Simulation summary

| Formula | Case | Functional | Remark | IP (bulk VBM, average of both sides) [eV] |
|---|---|---|---|---|
| a free-standing (110) film of 8 cation layers cut from polar orthorhombic (Pca21) ZrO2 | polar axis c, with 1 HF taken up on each face per 37 Å² cell | one-shot HSE06 on r2SCAN+rVV10 orbitals and geometries | this method missed its lab check; sensitive to the arrangement of H; the k-mesh can miss a band edge | 8.27 |